DFT results

rev-vdW-DF2 run on monoclinic WMo3O12 in Cm (remark: doubtful) finished: me* = 0.84 m_e
DFT (PBE) run on Ba2S3 in I41md, (110) surface, 4.3 Å film finished: electron affinity = 2.5 eV
PET-OMAD-S (machine-learned potential) run on rhombohedral TiTa6 in R-3 finished: cell volume per atom = 17 Å³ per atom
DFT (PBEsol) run on Sr3As4 in Fdd2, (010) surface, 8.9 Å film finished: mean nearest-neighbour distance = 2.753 angstrom, geometric slab thickness excluding atomic radii = 7.274 angstrom, min. internuclear distance = 2.470 angstrom
PET-OMAD-S (machine-learned potential) run on CdZn3SeSTe2 in Cm finished: E_form = -0.5 eV/atom
DFT (PBE) run on HfTiSi4 in Amm2, neutral Ti vacancy, 30-atom cell finished: average outward displacement of the defect's nearest neighbors = -0.094 angstrom, maximum change in position of a host atom = 0.158 angstrom
DFT (PBEsol) run on alpha-Ga2O3(0001) surface, 9.0 Å film finished: ionization potential (IP) = 7.0 eV
DFT (PBE) run on rhombohedral SnSi5C6 in R3, N on the C site (NC) (site 4 of 4), 1 in 12 finished: substitution energy = 0.8 eV
r2SCAN+D3(BJ) run on cubic AgSe(110) surface in F-43m, 6.3 Å film finished: near-Fermi-level density of states (DOS, window half-width ≈ 0.2 eV) = 1.391 states/eV per atom
r2SCAN+rVV10 run on monoclinic MoTe2, 2D sheet, 1 layer finished: near-Fermi-level density of states (DOS, window half-width ≈ 0.2 eV) = 0.228 states/eV per atom
optB86b-vdW run on monoclinic HfTaSe3Te in Pm (remark: doubtful: it includes the strain energy of another functional's geometry) finished: E_form = -0.9 eV/atom
PET-MAD-S 1.6 (machine-learned potential) run on Ga2AlSb3 in Imm2, (010) surface, 6.5 Å film finished: γ_surf = 0.6 J/m2
rev-vdW-DF2 run on hexagonal Ge3Sn3N8 in P-6 finished: cell volume per atom = 15 Å³ per atom
r2SCAN+rVV10 run on CdI2-type HfS2, 2D sheet, 1 layer finished: electron affinity = 5.1 eV
r2SCAN meta-GGA run on antifluorite Mg2Ge(111) surface, 11.0 Å film finished: ionization potential (IP) = 3.4 eV
PBE+D3(BJ) run on monoclinic HfZrSe6 in Pm finished: lattice parameter a = 5.337 angstrom, lattice constant b = 3.711 angstrom, c-axis lattice parameter = 9.330 angstrom, crystal density = 6.739 g/cm³, mean nearest-neighbour distance = 2.559 angstrom, angle β between the conventional lattice vectors a and c = 97.44 deg